DFT results

optB88-vdW gives W$_5$Mo$_2$(001) (C2/m) (5.3-Å-thick slab) a work function Φ of 3.50 eV.

r2SCAN+SOC gives NaTh$_3$(111) (Pm$\bar{3}$m) (14.3-Å-thick slab) a work function Φ of 3.48 eV.

PBEsol gives Ni$_3$Ga$_4$(001) (C2/m) (9.1-Å-thick slab) (remark: doubtful) an electronic density of states near the Fermi level (within about 0.2 eV) of 0.522 states/eV per atom.

PET-MAD-S 1.6 (machine-learned potential) predicts that the (111) surface of NaTl-type LiZn (Fd-3m) (3.6 Å film) has a surface energy of 0.54 J m-2.